DFT results

* NbTa₂CN₂ (space group P6̄m2), on the lattice of NbW2CN2: revPBE calculated band-gap energy 0.00 eV
* TiMoN2 (space group P-6m2), +1% biaxial strain in the (0001) plane: DFT-PBEsol electronic density of states near the Fermi level (within about 0.2 eV) 0.366 states/eV per atom, average v_F 2.030 10⁵ m/s, strain energy 4.472 meV/atom, mean in-plane stress σ_∥ (positive = tensile) 7.326 GPa
* MoSe₂ (molybdenum diselenide), two-dimensional structure: HSEsol calculated band-gap energy 1.95 eV
* ordered Hg₀.₅Zn₀.₅S (space group P6₃mc): PET-MAD-S 1.6 (machine-learned potential) formation energy per atom -0.59 eV per atom